DFT results

tetragonal Y3MgOs2Ir2 (space group P4/mmm, No. 123) by DFT (r2SCAN) (remark: the magnetic order is undecided) -> net magnetization 0.00 μB/atom
tetragonal Rb2K2Ge9 (space group I4mm, No. 107) by DFT (r2SCAN) -> net magnetization 0.00 μB/atom
Mg2TaIr2 (space group I4/mmm) by DFT (r2SCAN) -> net magnetization 0.00 μB/atom
monoclinic Tl3Sr2YO8 (space group P2_1/m, No. 11) by DFT (r2SCAN) -> net magnetization 0.00 μB/atom
hexagonal CoRu7 (space group P-6m2, No. 187) by DFT (r2SCAN) -> net magnetization 0.00 μB/atom
Mn2Fe3Be (space group P63/mmc) by DFT (r2SCAN) (remark: the magnetic order is undecided) -> net magnetization 0.00 μB/atom
orthorhombic Ta3MoNi2B4 (space group Pmm2, No. 25) by DFT (r2SCAN) -> net magnetization 0.00 μB/atom
tetragonal Na2FeAlO4 (space group P4_1, No. 76) by r2SCAN+U -> net magnetization 0.00 μB/atom
hexagonal Ho3Pt2Al4 (space group P-6, No. 174) by DFT (r2SCAN) (remark: 4f moments left out) -> net magnetization 0.00 μB/atom
hexagonal Ti5Zn2GaN2 (space group P-6m2, No. 187) by DFT (r2SCAN) (remark: the magnetic order is undecided) -> net magnetization 0.00 μB/atom
CsBeP (space group P63/mmc) by DFT (r2SCAN) -> net magnetization 0.00 μB/atom
monoclinic Na2AlSi3ON5 (space group Pc, No. 7) by DFT (r2SCAN) -> net magnetization 0.00 μB/atom
Mg2TiIr2 (space group I4/mmm) by DFT (r2SCAN) -> net magnetization 0.00 μB/atom
monoclinic TaNb6W3 (space group P2_1/m, No. 11) by DFT (r2SCAN) -> net magnetization 0.00 μB/atom
tetragonal Ir2GaAl (space group P4/mmm, No. 123) by DFT-PBEsol -> net magnetization 0.00 μB/atom
PdHf3O8 (space group Pnc2) by DFT (r2SCAN) -> net magnetization 0.00 μB/atom